HSE06 predicts that SrS₃ (P4̄2₁m, #113) has an average volume per atom of 22.5 Å^3/atom. WC predicts that CsHF₂ (C2/m, #12) has an average volume per atom of 22.5 Å^3/atom. PBEsol gives GaCo₃Y₄ (Pmm2, #25) an average volume per atom of 20.3 Å^3/atom. r2SCAN+D3(BJ) gives HfNAt (Pmmn) an average volume per atom of 24.9 Å^3/atom. MACE-MPA-0 (machine-learned potential) gives NaMg2AlSe2S2 (Fmm2) an average volume per atom of 25.0 Å^3/atom. HSE06 gives IrKF₆ (R3̄m, #166) an average volume per atom of 16.1 Å^3/atom. MACE-MPA-0 (machine-learned potential) gives Cs2Tl3Cl5 (C2/m) an average volume per atom of 39.2 Å^3/atom. PBEsol gives Cu₃NiNb₄ (Pmm2, #25) an average volume per atom of 14.6 Å^3/atom. HSE06 gives LaRb₃Cl₆ (C2/m, #12) an average volume per atom of 38.2 Å^3/atom. MS-PBEl gives ordered LiBa₀.₅Ca₀.₅Bi (C2/m, #12) an average volume per atom of 29.9 Å^3/atom. PBEsol predicts that SnCaSeS (I4̄m2, #119) has an average volume per atom of 24.6 Å^3/atom. LDA predicts that ordered CdSe₀.₅S₀.₂₅Te₀.₂₅ (Cm, #8) has an average volume per atom of 28.1 Å^3/atom. CHGNet 0.3.0+D3(BJ) (machine-learned potential) predicts that CrI3 (R-3) has an average volume per atom of 33.1 Å^3/atom. PET-OMat-S (machine-learned potential) predicts that Sn₃MnV₂Si₃ (C2, #5) has an average volume per atom of 16.1 Å^3/atom. BEEF-vdW predicts that PtTeS4 (P-1) (remark: doubtful: it relaxed to a cell whose proportions differ from the given one's by over 8%) has an average volume per atom of 24.4 Å^3/atom. r2SCAN gives Ca₄SrBaO₆ (C2/m, #12) an average volume per atom of 15.6 Å^3/atom. SevenNet-0+D3(BJ) (machine-learned potential) predicts that Zn₂SrK₂Se₄ (C2/m, #12) has an average volume per atom of 27.4 Å^3/atom. PET-MAD-S 1.6 (machine-learned potential) predicts that HfTl₂Br₂I₄ (C2/m, #12) has an average volume per atom of 38.0 Å^3/atom. MEAM (force field) predicts that Pt2Ni3 (I4/mmm) has an average volume per atom of 12.7 Å^3/atom. PET-MAD-S 1.6 (machine-learned potential) predicts that Pd₃Rh₃Sc₅Y (Imm2, #44) has an average volume per atom of 17.8 Å^3/atom. HSE06 predicts that HfSr₂S₄ (Pbam, #55) has an average volume per atom of 25.0 Å^3/atom. PBEsol gives Cu₃Pt₄W (I4/mmm, #139) an average volume per atom of 13.8 Å^3/atom. HSE06 gives CdSbO₂Cl (P2₁/m, #11) an average volume per atom of 18.3 Å^3/atom. rMS-RPBEl predicts that ordered LiBSe₁.₅S₀.₅ (C2, #5) has an average volume per atom of 17.4 Å^3/atom.